Simulation summary

At the r2SCAN+rVV10 level, a Cl_Se center in Cd6SSe2Te3 [Pmm2] (1 in 4) (remark: doubtful: it includes the strain energy of another functional's geometry) shows a ΔE_sub of 0.51 eV.
According to PBEsol, the (100) surface of Cd2Zn3S3Se2 [Imm2] (6.0 Å film) has an electron affinity χ of 3.93 eV.
According to PBEsol, a slab cut parallel to the (11-20) plane of GdPtP (about 10 Å thick) has a magnetic moment of 2.34 Bohr magnetons per atom.
According to r2SCAN, TiPd2Sb [P4/mmm] has a density of states within about 0.4 eV of the Fermi energy of 0.670 states/eV per atom.
At the SCAN+rVV10 level, a neutral Va_Ti center in HfTiGe [P31m] (27-atom cell, from the pure elements) (remark: doubtful: it includes the strain energy of another functional's geometry) shows a defect formation enthalpy ΔHf of 3.05 eV.
At the r2SCAN level, Fe3Co5 [R-3m] shows an a-axis length of 3.997 Å and a cell length c of 19.58 Å.
According to r2SCAN, a sheet of ZrCl has an a-axis length of 3.350 Å and a z_max − z_min of the atomic positions of 6.098 Å.
At the r2SCAN level, the (110) face of Al2SiTe [I-42d] (10.5 Å film) shows an ionisation energy of 5.13 eV.